DFT results

1. 4H-carborundum [P6$_{3}$mc], native silicon interstitial (Si$_{\mathrm{i}}$), total magnetic moment 1 μB for q = +3 and 0 μB for q = +2: DD-r²SCAN (remark: one charge is never the lowest (negative U)) mass-weighted displacement ΔQ between the charge states (+3/+2) 0.70 amu^½ Å, largest displacement of an atom between the charge states (+3/+2) 0.06 Å
2. HfO$_{2}$ (hafnium(IV) oxide) [Pca2$_{1}$], tantalum incorporated on the hafnium sublattice (Ta$_{\mathrm{Hf}}$), total magnetic moment 1 μB for q = 0 and 2 μB for q = -1: DD-r²SCAN mass-weighted displacement ΔQ between the charge states (0/-1) 1.48 amu^½ Å, largest displacement of an atom between the charge states (0/-1) 0.13 Å
3. β-trisilicon tetranitride, platinum in an interstitial position (Pt$_{\mathrm{i}}$), total magnetic moment 1 μB for q = -1 and 0 μB for q = -2: r2SCAN meta-GGA (remark: one charge is never the lowest (negative U)) mass-weighted displacement ΔQ between the charge states (-1/-2) 1.40 amu^½ Å, largest displacement of an atom between the charge states (-1/-2) 0.10 Å
4. diamond cubic Si [Fd-3m], S on Si's site next to Sn on Si's site, net spin 0 μB at charge +2 and 1 μB at charge +1: HSE06 hybrid DFT mass-weighted displacement ΔQ between the charge states (+2/+1) 0.69 amu^½ Å, largest displacement of an atom between the charge states (+2/+1) 0.04 Å
5. 2H-aluminium nitride, pair made of yttrium incorporated on the aluminum sublattice and a vacancy on the aluminum sublattice (Y$_{\mathrm{Al}}$–V$_{\mathrm{Al}}$), spin state with total moment 2 μB for defect charge -1 and 1 μB for defect charge -2, metastable form of the defect at charge -2: HSE06 hybrid DFT mass-weighted displacement ΔQ between the charge states (-1/-2) 1.70 amu^½ Å, largest displacement of an atom between the charge states (-1/-2) 0.30 Å
6. α-quartz silicon(IV) oxide, rhenium incorporated on the silicon sublattice (Re$_{\mathrm{Si}}$), spin state with total moment 4 μB for defect charge -1 and 3 μB for defect charge -2, metastable form of the defect at charge -2: r2SCAN meta-GGA (remark: the spin is unsure) mass-weighted displacement ΔQ between the charge states (-1/-2) 10.90 amu^½ Å, largest displacement of an atom between the charge states (-1/-2) 0.93 Å
7. diamond (carbon), substitutional fluorine dopant (F$_{\mathrm{C}}$), total magnetic moment 1 μB for q = 0 and 2 μB for q = -1: r2SCAN meta-GGA (remark: may be a broken-symmetry spin state) mass-weighted displacement ΔQ between the charge states (0/-1) 0.37 amu^½ Å, largest displacement of an atom between the charge states (0/-1) 0.06 Å
8. vacant N site near the junction of Si$_{4}$O$_{5}$N$_{2}$ with the (001) surface of Si, 3.7 Å from interface 2 in a-Si$_{4}$O$_{5}$N$_{2}$, coordinated by 3 Si: HSE06 hybrid DFT (remark: one site in one model; one charge is only metastable; the defect moves or rebonds away from this site; this method missed its lab check; includes rebonding) mass-weighted displacement ΔQ between the charge states (+1/0) 10.7 amu^½ Å
9. near-interfacial H_i defect in an a-HfO$_{2}$/a-SiO$_{2}$ stack, d = 2.3 Å from interface 2 into a-SiO$_{2}$, bonding: 1 O (q = +1), 1 Si (q = -1): HSE06 hybrid DFT (remark: one site in one model; not converged with the cell's size; its depth differs with its charge; this method missed its lab check; includes rebonding) mass-weighted displacement ΔQ between the charge states (+1/-1) 12.1 amu^½ Å
10. monoclinic zirconium(IV) oxide, tungsten incorporated on the zirconium sublattice (W$_{\mathrm{Zr}}$), total magnetic moment 0 μB for q = +2 and 1 μB for q = +1: r2SCAN meta-GGA mass-weighted displacement ΔQ between the charge states (+2/+1) 1.31 amu^½ Å, largest displacement of an atom between the charge states (+2/+1) 0.12 Å
11. ordered Hf$_{0.5}$Zr$_{0.5}$O$_{2}$ [Pc], vacancy on the zirconium sublattice (V$_{\mathrm{Zr}}$), spin state with total moment 0 μB for defect charge -2 and 1 μB for defect charge -3, metastable form of the defect at charge -3: r2SCAN meta-GGA (remark: one charge is never the lowest (negative U)) mass-weighted displacement ΔQ between the charge states (-2/-3) 5.53 amu^½ Å, largest displacement of an atom between the charge states (-2/-3) 1.03 Å
12. InGaZnO$_{4}$ (indium gallium zinc oxide) [P2/m], pair made of magnesium incorporated on the zinc sublattice and a vacancy on the oxygen sublattice (Mg$_{\mathrm{Zn}}$–V$_{\mathrm{O}}$), ordered cations, at the O site with nearest neighbours 3 In + 1 Zn (d$_{avg}$ = 2.12 Å), spin moment 0 μB in the +2 charge state and 1 μB in the +1 charge state: DD-r²SCAN (remark: one charge is never the lowest (negative U); the pair isn't bound at some charges) mass-weighted displacement ΔQ between the charge states (+2/+1) 4.24 amu^½ Å, largest displacement of an atom between the charge states (+2/+1) 0.25 Å
13. sapphire (aluminum(III) oxide), hydrogen in an interstitial position (H$_{\mathrm{i}}$), total magnetic moment 0 μB for q = +1 and 1 μB for q = 0: DD-r²SCAN (remark: one charge is never the lowest (negative U)) mass-weighted displacement ΔQ between the charge states (+1/0) 2.19 amu^½ Å, largest displacement of an atom between the charge states (+1/0) 1.00 Å